| Formula | Method | Remark | Energy change on moving the defect from bulk MoSi2 to the boundary (negative if energetically favourable) [eV] |
|---|---|---|---|
| diffusion of the pair of substitutional S and a vacancy on Si sites along the (211) twin boundary in C11b MoSi2 | RPBE | not checked against measurements | -1.26 |